DFT results

Au2 Co7 (P$\bar{3}$1m, #162), constrained to the Pd$_7$Au$_2$ lattice
functional: vdW-DF-cx
density of states within about 0.2 eV of the Fermi level: 1.143 states/eV per atom
spin polarisation near the Fermi level: -70.42 %
largest spin moment on one atom: 1.851 μB